Calculated properties

r2SCAN meta-GGA gives ordered In0.25Al0.75BO3 (space group R32) (600 K) a median free path ℓ of the phonons that carry heat of 9.9 nm, a median velocity of the phonons responsible for heat conduction of 4.1 km s⁻¹ and a median lifetime of heat-carrying phonons of 2.4 ps.

r2SCAN meta-GGA predicts that pekovite (SrSi2B2O8) (600 K) has a median free path ℓ of the phonons that carry heat of 16 nm, a median velocity of the phonons responsible for heat conduction of 3.6 km s⁻¹ and a median lifetime of heat-carrying phonons of 3.7 ps.

r2SCAN+rVV10 predicts that P6 Si2 Sr5 (space group Pbam) (600 K) has a median free path ℓ of the phonons that carry heat of 11 nm, a median velocity of the phonons responsible for heat conduction of 2.5 km s⁻¹ and a median lifetime of heat-carrying phonons of 4.1 ps.

r2SCAN+U predicts that O5 Si1 V2 (space group Fddd) (600 K) has a median free path ℓ of the phonons that carry heat of 7.5 nm, a median velocity of the phonons responsible for heat conduction of 4.0 km s⁻¹ and a median lifetime of heat-carrying phonons of 1.8 ps.

r2SCAN+U gives Be3 Ge3 Mn4 O12 S1 (space group P-43n) (600 K) a median free path ℓ of the phonons that carry heat of 64 nm, a median velocity of the phonons responsible for heat conduction of 3.1 km s⁻¹ and a median lifetime of heat-carrying phonons of 15 ps.

r2SCAN meta-GGA predicts that Li2TaNbO4 (space group P-6m2) (at 600 K) has a median free path ℓ of the phonons that carry heat of 9.8 nm, a median velocity of the phonons responsible for heat conduction of 3.9 km s⁻¹ and a median lifetime of heat-carrying phonons of 2.4 ps.

r2SCAN+rVV10 predicts that h-boron nitride (600 K) has a median free path ℓ of the phonons that carry heat of 33 nm, a median velocity of the phonons responsible for heat conduction of 11 km s⁻¹ and a median lifetime of heat-carrying phonons of 2.8 ps.

r2SCAN+rVV10 gives Ho2CdS4 spinel (300 K) a median free path ℓ of the phonons that carry heat of 160 nm, a median velocity of the phonons responsible for heat conduction of 2.1 km s⁻¹ and a median lifetime of heat-carrying phonons of 74 ps.

r2SCAN meta-GGA predicts that O7 Sm2 Tc2 (space group Fd-3m) (600 K) has a median free path ℓ of the phonons that carry heat of 20 nm, a median velocity of the phonons responsible for heat conduction of 3.2 km s⁻¹ and a median lifetime of heat-carrying phonons of 5.5 ps.

r2SCAN meta-GGA predicts that barium metatantalate (space group P-31m) (300 K) has a median free path ℓ of the phonons that carry heat of 13 nm, a median velocity of the phonons responsible for heat conduction of 2.3 km s⁻¹ and a median lifetime of heat-carrying phonons of 6.4 ps.

r2SCAN meta-GGA gives Ba1 K2 O7 Ta2 (space group I4/mmm) (300 K) a median free path ℓ of the phonons that carry heat of 14 nm, a median velocity of the phonons responsible for heat conduction of 2.6 km s⁻¹ and a median lifetime of heat-carrying phonons of 5.3 ps.

r2SCAN+rVV10 gives Cu2 Mo1 Se4 (space group P-42m) (600 K) a median free path ℓ of the phonons that carry heat of 22 nm, a median velocity of the phonons responsible for heat conduction of 1.8 km s⁻¹ and a median lifetime of heat-carrying phonons of 9.5 ps.

r2SCAN meta-GGA gives zeta-vanadia (space group C2/m) (600 K) a median free path ℓ of the phonons that carry heat of 9.6 nm, a median velocity of the phonons responsible for heat conduction of 3.1 km s⁻¹ and a median lifetime of heat-carrying phonons of 2.7 ps.

r2SCAN meta-GGA predicts that L12 TiPt3 (space group Pm-3m) (at 600 K) has a median free path ℓ of the phonons that carry heat of 4.2 nm, a median velocity of the phonons responsible for heat conduction of 2.0 km s⁻¹ and a median lifetime of heat-carrying phonons of 2.6 ps.

r2SCAN meta-GGA predicts that B4 Mn3 (space group Immm) (600 K) has a median free path ℓ of the phonons that carry heat of 69 nm, a median velocity of the phonons responsible for heat conduction of 4.8 km s⁻¹ and a median lifetime of heat-carrying phonons of 14 ps.

r2SCAN meta-GGA gives Cr4 Ga1 Se8 (space group F-43m) (600 K) a median free path ℓ of the phonons that carry heat of 33 nm, a median velocity of the phonons responsible for heat conduction of 2.1 km s⁻¹ and a median lifetime of heat-carrying phonons of 15 ps.

r2SCAN meta-GGA gives nickel (space group Fm-3m) (300 K) a median free path ℓ of the phonons that carry heat of 20 nm, a median velocity of the phonons responsible for heat conduction of 2.6 km s⁻¹ and a median lifetime of heat-carrying phonons of 6.0 ps.

r2SCAN meta-GGA gives La1 Mo2 O8 Rb1 (space group P4/nnc) (300 K) a median free path ℓ of the phonons that carry heat of 10 nm, a median velocity of the phonons responsible for heat conduction of 2.0 km s⁻¹ and a median lifetime of heat-carrying phonons of 5.1 ps.

r2SCAN meta-GGA gives Na2 Pt1 S2 (space group Cmc2_1) (300 K) a median free path ℓ of the phonons that carry heat of 12 nm, a median velocity of the phonons responsible for heat conduction of 2.3 km s⁻¹ and a median lifetime of heat-carrying phonons of 4.9 ps.

r2SCAN+rVV10 predicts that SrCr4Se8 (space group R-3m) (at 600 K) has a median free path ℓ of the phonons that carry heat of 14 nm, a median velocity of the phonons responsible for heat conduction of 2.0 km s⁻¹ and a median lifetime of heat-carrying phonons of 6.3 ps.

r2SCAN meta-GGA gives disodium pentasulfide (space group Pnma) (300 K) a median free path ℓ of the phonons that carry heat of 9.2 nm, a median velocity of the phonons responsible for heat conduction of 2.0 km s⁻¹ and a median lifetime of heat-carrying phonons of 4.1 ps.

r2SCAN meta-GGA gives 8H perovskite NaBa4Ru3O12 (600 K) a median free path ℓ of the phonons that carry heat of 14 nm, a median velocity of the phonons responsible for heat conduction of 2.5 km s⁻¹ and a median lifetime of heat-carrying phonons of 3.7 ps.

r2SCAN meta-GGA predicts that H10 Mg3 Rb4 (space group Cmce) (300 K) has a median free path ℓ of the phonons that carry heat of 29 nm, a median velocity of the phonons responsible for heat conduction of 2.0 km s⁻¹ and a median lifetime of heat-carrying phonons of 15 ps.

r2SCAN+U predicts that B2 Mn1 O6 Zr1 (space group R-3) (600 K) has a median free path ℓ of the phonons that carry heat of 8.9 nm, a median velocity of the phonons responsible for heat conduction of 3.4 km s⁻¹ and a median lifetime of heat-carrying phonons of 2.4 ps.